Calculated properties

According to HSE06, the (110) facet of ordered Rb0.5K0.5Au (Amm2) (10.0 Å thick) has a calculated band gap of 0.87 eV.
According to HSE06, AuPtRhTi (I-4m2, #119) has a calculated band gap of 0.00 eV.
According to HSE06, a (11-20)-oriented Pd<sub>2</sub>Te<sub>3</sub> surface (R-3m, #166) (4.0 Å film) has a calculated band gap of 0.00 eV.
According to PBEsol, Ca<sub>3</sub>Mg<sub>4</sub> (P6<sub>3</sub>/m, #176) has a calculated band gap of 0.00 eV.
According to HSE06, a (110)-oriented CuMgNiY surface (F-43m, #216) (9.2 Å film) has a calculated band gap of 0.00 eV.
According to SOGGA, a (11-20)-oriented CoCuSn<sub>4</sub> surface (R-3m, #166) (8.8 Å film) has a calculated band gap of 0.00 eV.
According to HSE06, a (010)-oriented PbSSeSn surface (Cm, #8) (12.6 Å film) has a calculated band gap of 1.68 eV.
According to HSE03, the (101) surface of Cs2SCl4Br2 (I4/mmm) (11.9 Å film) has a calculated band gap of 2.74 eV.
At the BEEF-vdW level, the (101) surface of Sr4Zn (I4/m) (7.5 Å film) shows a calculated band gap of 0.00 eV.
According to r²SCAN+SOC, a (100)-oriented AlRh<sub>5</sub> surface (Cmmm, #65) (11.3 Å film) has a calculated band gap of 0.00 eV.
According to HSE03, a (010)-oriented Fr<sub>2</sub>I<sub>5</sub>Na<sub>3</sub> surface (C2/m, #12) (4.9 Å film) has a calculated band gap of 4.29 eV.
At the HISS level, the (100) surface of SrPt2Zn4 (P42/mnm) (11.5 Å film) shows a calculated band gap of 0.00 eV.
According to SOGGA, the (0001) surface of MgNi3 (P63/mmc) (6.2 Å film) has a calculated band gap of 0.00 eV.
At the r²SCAN+SOC level, a (001)-oriented Pb<sub>3</sub>S<sub>2</sub>Se surface (Immm, #71) (12.7 Å film) shows a calculated band gap of 0.84 eV.
At the BEEF-vdW level, the (101) surface of SrGaAlSe4 (P4/nbm) (12.0 Å film) shows a calculated band gap of 1.95 eV.
According to r2SCAN, GdGeNi<sub>4</sub> (Cmmm, #65) has a calculated band gap of 0.00 eV.
At the HLE16 level, a (11-20)-oriented AsBaO<sub>6</sub>V surface (P312, #149) (5.0 Å film) shows a calculated band gap of 2.72 eV.
At the HSE12 level, BeCl<sub>3</sub>Cs (C2/m, #12) shows a calculated band gap of 7.40 eV.
According to HSE06, AuCu<sub>2</sub>La (Cmcm, #63) has a calculated band gap of 0.00 eV.
According to HSE06, the (010) surface of NaNiO2 (P21/c) (13.5 Å film) has a calculated band gap of 2.08 eV.
At the HSE12 level, GaKPo<sub>2</sub> (I4/mcm, #140) shows a calculated band gap of 1.18 eV.
At the HSE06 level, a thin film exposing the (100) face of Fe<sub>2</sub>NiPd<sub>3</sub> (about 12 Å thick ({112} on the underlying tetragonal axes)) shows a calculated band gap of 0.00 eV.
According to PBE0, GePt<sub>4</sub>Si<sub>2</sub>SnZr<sub>4</sub> (Pm, #6) has a calculated band gap of 2.20 eV.
At the r2SCAN level, Ni<sub>2</sub>Pt<sub>2</sub>Rh<sub>3</sub> (Cmcm, #63) shows a calculated band gap of 0.00 eV.